DFT results

wurtzite GaN [P63mc], Cu on Ga's site, charge -1, spin 1/2, about Cs symmetry, nucleus: Ga with 4 N at 1.92 to 1.97 Å, 3.14 Å from the atom with the most spin, mean of 2 alike by HSE06 hybrid DFT (remark: the isotropic part lacks core polarization) => gallium-69 hyperfine parameter along the principal axis of weakest coupling -20.0 MHz, intermediate-magnitude principal value of the ⁶⁹Ga hyperfine tensor -21.3 MHz, largest-magnitude principal value of the ⁶⁹Ga hyperfine tensor -22.5 MHz